Computed values

gaseous CH2CCHCHCHCCH, 10 Pa in 100 Pa of N2 by unimolecular rate theory on ωB97M(2)//PBE0-D3(BJ) (remark: the same calculation in ωB97M-V missed its lab check on main-group rates; faster routes may be missing) => log10 of an upper bound on the total one-step unimolecular decomposition rate in s⁻¹ (100 °C) -31.2, log10 of an upper bound on the total one-step unimolecular decomposition rate in s⁻¹ (200 °C) -21.0, log10 of an upper bound on the total one-step unimolecular decomposition rate in s⁻¹ (300 °C) -14.4, log10 of an upper bound on the total one-step unimolecular decomposition rate in s⁻¹ (400 °C) -9.7, temperature at which an upper bound on the total one-step unimolecular decomposition rate reaches 0.01 s⁻¹ 670 °C